Computed values

| crystal | case | method | remark | result |
|---|---|---|---|---|
| uncoated NiAl(110) substrate | ordered monolayer of the phosphonic acid C11H26NO3P (R-PO(OH)2 → RPO3H* + ½ H2, R = 11-aminoundecyl) | r²SCAN+rVV10 on rev-vdW-DF2 geometries | not checked against measurements; a small difference, which magnifies errors | incremental reaction energy per added molecule (3.46 → 4.33 nm⁻², negative if exothermic) -3.8 eV |
| bare Pd(111) | ordered monolayer of the phosphonic acid C8H19O3P (R-PO(OH)2 → RPO3H* + ½ H2, R = octyl) | r²SCAN+rVV10 on rev-vdW-DF2 geometries | not checked against measurements; r2SCAN+rVV10's magnetism here may be an artefact; a small difference, which magnifies errors | incremental reaction energy per added molecule (4.36 → 5.09 nm⁻², negative if exothermic) -1.2 eV |
| bare Ag(111) | ordered monolayer of the phosphonic acid C10H6F17O3P (R-PO(OH)2 → RPO3* + H2, R = 1H,1H,2H,2H-perfluorodecyl) | BEEF-vdW on rev-vdW-DF2 geometries | not checked against measurements; a small difference, which magnifies errors | incremental reaction energy per added molecule (2.32 → 2.78 nm⁻², negative if exothermic) -0.9 eV; incremental reaction energy per added molecule (2.78 → 3.47 nm⁻², negative if exothermic) -1.3 eV |
| clean Ta(110) | ordered monolayer of the phosphonic acid C8H19O3P (R-PO(OH)2 → RPO3H* + ½ H2, R = octyl) | optB88-vdW on rev-vdW-DF2 geometries | not checked against measurements; a small difference, which magnifies errors | incremental reaction energy per added molecule (3.72 → 4.35 nm⁻², negative if exothermic) -4.1 eV; incremental reaction energy per added molecule (4.35 → 5.21 nm⁻², negative if exothermic) -3.4 eV |
| clean Al(111) | ordered monolayer of the carboxylic acid C5H10O2 (R-COOH → RCOO* + ½ H2, R = butyl) | BEEF-vdW on rev-vdW-DF2 geometries | not checked against measurements; a thicker slab binds a little more weakly; a small difference, which magnifies errors | incremental reaction energy per added molecule (3.63 → 4.15 nm⁻², negative if exothermic) -2.3 eV; incremental reaction energy per added molecule (4.15 → 4.84 nm⁻², negative if exothermic) -1.7 eV |
| clean Cu(100) | ordered monolayer of the carboxylic acid C7HF5O2 (R-COOH → RCOO* + ½ H2, R = pentafluorophenyl) | r²SCAN+rVV10 on rev-vdW-DF2 geometries | not checked against measurements; a small difference, which magnifies errors | incremental reaction energy per added molecule (2.63 → 3.16 nm⁻², negative if exothermic) -1.8 eV; incremental reaction energy per added molecule (3.16 → 3.94 nm⁻², negative if exothermic) -1.7 eV |
| bare rutile TiO2(110) | ordered monolayer of the carboxylic acid C12H25NO2 (R-COOH → RCOO* + H*, R = 11-aminoundecyl, H* on a surface anion) | r²SCAN+rVV10 on rev-vdW-DF2 geometries | not checked against measurements; sensitive to the slab's thickness; a small difference, which magnifies errors; at one density or more, protons moved, so the layer isn't quite the equation's product | incremental reaction energy per added molecule (2.61 → 3.49 nm⁻², negative if exothermic) -2.6 eV |
| unpassivated (10-10) face of wurtzite ZnO | ordered monolayer of the carboxylic acid C13H23F3O2 (R-COOH → RCOO* + H*, R = 12,12,12-trifluorododecyl, H* on a surface anion) | BEEF-vdW on rev-vdW-DF2 geometries | not checked against measurements; a small difference, which magnifies errors | incremental reaction energy per added molecule (2.39 → 2.98 nm⁻², negative if exothermic) -3.2 eV; incremental reaction energy per added molecule (2.98 → 3.98 nm⁻², negative if exothermic) -1.5 eV |